According to r2SCAN meta-GGA, alpha-Zn2V2O7 [C2/c] has an elastic stiffness constant C11 of 57.0 GPa, an elastic stiffness constant C12 of 39.4 GPa, an elastic stiffness constant C13 of 39.4 GPa, an elastic stiffness constant C22 of 147 GPa, an elastic stiffness constant C23 of 74.5 GPa and an elastic stiffness constant C33 of 142 GPa.

At the r2SCAN meta-GGA level, Sc6Ru5Si [Cmmm, #65] shows an ε2 at 3 eV excluding the intraband (Drude) term of 15 and an ε2 at 5 eV excluding the intraband (Drude) term of 12.